Calculated properties

At the r2SCAN+rVV10 level, a C atom (bonded to 3 H and C; one of 4 alike) of intact adsorbed Hf(NEtMe)4 on pristine Ru(0001) (at a coverage of 0.63/nm²) shows a min. C-H bond distance of 1.09 angstrom, a max. C-H bond distance of 1.10 angstrom, a length of the C–C bond of 1.50 angstrom and a height above the topmost non-hydrogen atom of the adsorbate-free surface of 3.2 angstrom.

At the r2SCAN+rVV10 level, a C atom (in a molecule with no bond to the surface; bonded to 2 H and 2 C) of intact adsorbed (2,4-dimethylpentadienyl)(ethylcyclopentadienyl)ruthenium on amorphous SiO$_2$ with 4.1 OH groups/nm² (at a coverage of 0.69/nm²) (remark: one small patch, and a learned potential made the glass; the surface is metastable, as it has a lower form) shows a min. C-H bond distance of 1.09 angstrom, a max. C-H bond distance of 1.10 angstrom, a shortest C-C bond distance of 1.50 angstrom, a max. C-C bond distance of 1.52 angstrom and a height above the topmost non-hydrogen atom of the adsorbate-free surface of 0.7 angstrom.

According to r2SCAN+rVV10, a C atom (in C11H24HfN3; bonded to 3 H and N; one of 6 alike) of reacted HfCp(NMe2)3 (turned into C11H24HfN3 (with H from the slab, on O)) on hydroxylated anatase TiO$_2$(001) at a terminal OH coverage of 4.7 nm⁻² (at a coverage of 0.78/nm²) (remark: the real surface's full reconstruction is left out; other products may be lower) has a min. C-H bond distance of 1.09 angstrom, a max. C-H bond distance of 1.10 angstrom, a length of the C–N bond of 1.45 angstrom and a height above the topmost non-hydrogen atom of the adsorbate-free surface of 5.2 angstrom.

At the r2SCAN+rVV10 level, a C atom (bonded to 3 H and Si; one of 3 alike) of intact adsorbed SiMe3(OMe) on clean (100)-oriented TiN surface (at a coverage of 0.86/nm²) shows a min. C-H bond distance of 1.09 angstrom, a max. C-H bond distance of 1.10 angstrom, a length of the C–Si bond of 1.86 angstrom and a height above the topmost non-hydrogen atom of the adsorbate-free surface of 2.8 angstrom.

At the r2SCAN+rVV10 level, a C atom (bonded to 3 H and O; one of 3 alike) of gaseous (cyclopentadienyl)trimethoxotitanium (TiCp(OMe)3) (isolated molecule) shows a min. C-H bond distance of 1.09 angstrom, a max. C-H bond distance of 1.10 angstrom and a length of the C–O bond of 1.39 angstrom.

According to r2SCAN+rVV10, a C atom (bonded to 3 H and Al; C-Al 1.99 Å) of intact adsorbed AlMe3 on amorphous HfO$_2$ with 6.7 OH groups/nm² (at a coverage of 0.84/nm²) (remark: one small patch, and a learned potential made the glass; a bond of the surface opens) has a min. C-H bond distance of 1.09 angstrom, a max. C-H bond distance of 1.10 angstrom and a height above the topmost non-hydrogen atom of the adsorbate-free surface of 1.6 angstrom.

According to r2SCAN+rVV10, a C atom (bonded to 3 H and N; one of 2 alike) of gaseous dimethylamine (HNMe2) (isolated molecule) has a min. C-H bond distance of 1.09 angstrom, a max. C-H bond distance of 1.10 angstrom and a length of the C–N bond of 1.45 angstrom.

According to r2SCAN+rVV10, a C atom (in C2H5S; bonded to 3 H and C) of the adsorbed product of the step OH* + EtSH → SEt* + H2O on OH-terminated β-Ga$_2$O$_3$(010) with 5.8 terminal and 5.8 bridging hydroxyls per nm² (at a coverage of 0.73/nm²) (remark: the product may have lower forms) has a min. C-H bond distance of 1.09 angstrom, a max. C-H bond distance of 1.10 angstrom, a length of the C–C bond of 1.52 angstrom and a height above the topmost non-hydrogen atom of the adsorbate-free surface of 1.1 angstrom.

According to r2SCAN+rVV10, a C atom (bonded to 3 H and N; C-N 1.46 Å; one of 8 alike) of intact adsorbed Ta(NMe2)5 on Ir(111), with a quarter layer of O in fcc hollows (2×2) (coverage 0.98 per nm²) (remark: at best metastable, as a reacted form is lower) has a min. C-H bond distance of 1.09 angstrom, a max. C-H bond distance of 1.10 angstrom and a height above the topmost non-hydrogen atom of the adsorbate-free surface of 3.0 angstrom.

According to r2SCAN+rVV10, a C atom (bonded to 3 H and C) of intact adsorbed Pt(MeCp)Me3 on clean CoSi$_2$(111) surface with Si–Co–Si trilayer termination (at a coverage of 0.91/nm²) has a min. C-H bond distance of 1.09 angstrom, a max. C-H bond distance of 1.10 angstrom, a length of the C–C bond of 1.49 angstrom and a height above the topmost non-hydrogen atom of the adsorbate-free surface of 3.5 angstrom.

According to r2SCAN+rVV10, a C atom (bonded to 2 H and C, and to 3 Mo of the surface) of intact adsorbed C2H4 on Mo(110), with half a layer of O in threefold hollows (2×1) (coverage 0.89 per nm²) (remark: a bond of the surface opens) has a min. C-H bond distance of 1.09 angstrom, a max. C-H bond distance of 1.11 angstrom, a length of the C–C bond of 1.50 angstrom, a minimum C–Mo bond distance to the substrate of 2.40 angstrom, a length of the longest bond from carbon to surface molybdenum of 2.55 angstrom and a height above the topmost non-hydrogen atom of the adsorbate-free surface of 0.8 angstrom.

According to r2SCAN+rVV10, a C atom (bonded to 3 H and N; C-N 1.44 Å; one of 8 alike) of gaseous tris(dimethylamido)aluminium dimer ([Al(NMe2)3]2) (gas phase, single molecule) has a min. C-H bond distance of 1.09 angstrom and a max. C-H bond distance of 1.10 angstrom.

At the r2SCAN+rVV10 level, a C atom (in C3H9Si; bonded to 3 H and Si; C-Si 1.86 Å) of the adsorbed product of the step SiMe3(NMe2) → SiMe3* + NMe2* on clean β-Si$_3$N$_4$(0001) slab (at a coverage of 0.67/nm²) (remark: the surface is metastable, as it has a lower form; the product may have lower forms) shows a min. C-H bond distance of 1.08 angstrom, a max. C-H bond distance of 1.10 angstrom and a height above the topmost non-hydrogen atom of the adsorbate-free surface of 1.7 angstrom.

At the r2SCAN+rVV10 level, a C atom (in C4H10Ga; bonded to 2 H, C and Ga; one of 2 alike) of the adsorbed product of the step O-H* + GaEt3 → O-GaEt2* + C2H6 on hydroxylated α-Al$_2$O$_3$(0001) termination with 15.3 μ-OH/nm² (at a coverage of 0.73/nm²) (remark: the product may have lower forms) shows a min. C-H bond distance of 1.09 angstrom, a max. C-H bond distance of 1.10 angstrom, a length of the C–C bond of 1.53 angstrom, a length of the C–Ga bond of 1.99 angstrom and a height above the topmost non-hydrogen atom of the adsorbate-free surface of 2.7 angstrom.

According to r2SCAN+rVV10, a C atom (bonded to 3 H and N; one of 8 alike) of intact adsorbed Sn(NMe2)4 on clean (100) surface of silicon with p(2×2) ordering of buckled dimers (at a coverage of 0.85/nm²) (remark: at best metastable, as a reacted form is lower) has a min. C-H bond distance of 1.09 angstrom, a max. C-H bond distance of 1.10 angstrom, a length of the C–N bond of 1.44 angstrom and a height above the topmost non-hydrogen atom of the adsorbate-free surface of 1.6 angstrom.

At the r2SCAN+rVV10 level, a C atom (bonded to 3 H and C; C-C 1.50 Å) of intact adsorbed acetone on pristine W(110) (at a coverage of 0.88/nm²) shows a min. C-H bond distance of 1.09 angstrom, a max. C-H bond distance of 1.12 angstrom and a height above the topmost non-hydrogen atom of the adsorbate-free surface of 2.8 angstrom.